a-InGaZnO4 model prepared by cooling at 270 K/ps, In atom (neighbours O at 2.09, 2.16, 2.21, 2.24 and 2.25 Å; H at 1.97 Å; nearest metal In at 3.19 Å; 1.97 Å from the defect) at an O vacancy holding one H (charge 0; as H on metal; the missing O was bonded to 2 In and 1 Ga; nearest metals In at 2.0 Å, Zn at 2.2 Å, Zn at 2.6 Å, Zn at 2.7 Å and Ga at 2.9 Å) by HSE06 on r2SCAN geometries (remark: a learned potential made the glass; it may ionize in a larger cell) => l = 0 component of the spin population in the atom's PAW augmentation sphere 0.001 electrons, p spin population ρp inside the atom's PAW sphere 0.003 electrons, net spin of d character in the atom's projector augmented-wave sphere 0.002 electrons